DFT results

## (111) face of silicon whose topmost atoms each carry a single hydrogen atom, surface Si atom (bonded to 3 Si, and to O of the adsorbate; 0.6 Å below the adsorbate-free surface's top heavy atom) beside reacted N2O (split into N2 (with no bond to the surface) and O (on Si)), coverage 0.87 per nm²
r2SCAN+rVV10 results
remark: other products may be lower
shortest Si–Si bond length: 2.31 Å
largest bonded Si–Si distance: 2.40 Å
bond length between surface Si and adsorbate O: 1.65 Å